Computed values

compound, space group, system, functional, V/N [Å^3/atom]
Sc2HgAl, P4/mmm, -, GGA-PBEsol, 20
La2ZnGa, Pmm2, -, PET-MAD-S 1.6 (machine-learned potential), 25
B2Al4P5As, P3m1, +1.5% biaxial strain in the (0001) plane, CHGNet 0.3.0 (machine-learned potential), 18
GaSb, Cmc2_1, -, DFT-LDA, 28
Ca2Al2Se5, P-3m1, -, PBEsol+D3(BJ), 24
Al3B2As5, R3m, +2.4% biaxial strain in the (10-10) plane, MS0, 20
Cs2Cd2SPo2, C2/m, -, r2SCAN meta-GGA, 40
Mg3ZnO4, Pm-3m, +1% biaxial strain in the (001) plane, DFT-LDA, 9